Calculated properties

Compound & Space group & Case & Theory & Remark & Result \\
\hline
C16H20Te2 & P-1 & - & rVV10 & - & volume 10 Å^3/atom \\
alpha-CO & P213 & at 2 GPa & DD-RSH-CAM & - & calculated direct gap Eg,dir 11.64 eV \\
Ti4Al2Sn5Ge & Cm & - & DFT (PBEsol) & - & electronic DOS in a window of about ±0.4 eV centered on the Fermi energy 0.451 states/eV per atom \\
TiCo & P4/mmm & on the lattice of TiIr & r2SCAN-L & - & electronic DOS in a window of about ±0.2 eV centered on the Fermi energy 0.903 states/eV per atom; avg. Fermi velocity vF 3.315 10⁵ m/s; electron spin polarization in an energy window around EF 42.33 %; largest on-site spin moment 1.301 μB \\
tetragonal ordered Mg0.2Zn0.8Se & #139 & - & PET-OMat-S (machine-learned potential) & without LO-TO splitting & highest optical phonon frequency at Γ 211 cm-1 \\
Co6Ga5Ge & Cmmm & spins alternating (001) planes & DFT (r2SCAN) & - & electronic DOS in a window of about ±0.4 eV centered on the Fermi energy 0.341 states/eV per atom; largest on-site spin moment 0.784 μB \\
tetragonal ordered W0.75Mo0.25O3 & #107 & under an applied pressure of 6 GPa & hybrid DFT (HSE06) & doubtful & conduction-band effective mass 0.27 m0 \\
Ga2TeS & P-3m1 & P-3m1 order with 17% unlike pairs & B3PW91 & - & calculated band gap 1.1 eV \\